DFT results

r2SCAN+rVV10 gives Ti-doped monoclinic ZrO2 (P21/c) with 6.25% of cation sites substituted (-3% biaxial strain relative to the polar phase's (001) plane, lowest-energy orientation for this phase, one Zr30Ti2O64 SQS cell) a Ti effective coordination number of 5.8, an average bond length of Ti of 1.990 Å, a Zr effective coordination number of 6.6, an average bond length of Zr of 2.114 Å, an O effective coordination number of 3.3 and an average bond length of O of 2.104 Å.